Simulation summary

Within r²SCAN+rVV10, the (103) facet of orthorhombic La5Sb4Te in #71 is found to have a workfunction of 3.41 eV. orthorhombic ZnK2SiO4 in #29 was studied in HSE, where its calculated minimum direct band gap equals 5.52 eV. Within r²SCAN, triclinic OsGa7Cu8O16 in #1 (remark: the magnetic order is undecided) is found to have a max. atomic moment of 0.19 μB, a μ_0M of 0.03 T and a min(E_non-FM) − E_FM of -1 meV per magnetic atom. C6H7NBrCl in Pca21 was studied in r²SCAN+rVV10, where its net spin moment equals 0.00 μ_B/atom. The neutral silver vacancy in triclinic HgAg2SiTeSe3 in #1 (Ag-rich) was studied in r²SCAN+rVV10, where its formation energy equals 0.57 eV. Within r²SCAN, orthorhombic lithium aluminum selenide (LiAlSe2) in #33 is found to have a volume per atom of 23.3 Å³ per atom. CdSiAsP in I212121 was studied in r²SCAN+rVV10, where its calculated density equals 4.58 g cm⁻³, its energy above the convex hull of competing phases equals 6 meV per atom and its E_coh equals 3.42 eV per atom. The (10-11) facet of hexagonal Ti3C2As in #194 was studied in r²SCAN, where its surface formation energy equals 1.91 J/m^2.